DFT results

Sr2CdI6 in P-31m, under 3 GPa pressure by HSE06+D3 => theoretical band gap 3.09 eV
hafnium germanate in Cmmm by PET-OMAD-S (machine-learned potential) => Voigt–Reuss–Hill shear modulus 111.0 GPa, Hill Young's modulus EH 285.3 GPa, Poisson's ratio (Hill) 0.285, longitudinal wave velocity of the polycrystalline aggregate 6.796 km/s, shear sound speed (polycrystalline) 3.728 km/s, θD from the mean sound velocity 557.8 K
CsKNaP in P-3m1 by vdW-DF3-opt2 (remark: doubtful: it relaxed to a cell whose proportions differ from the given one's by over 8%; without LO-TO splitting) => ω_max(Γ) 182 cm⁻¹
Ga3BAs4 in P-4m2, on the lattice of Ga3BP4 by r2SCAN0 => theoretical minimum vertical band gap 1.807 eV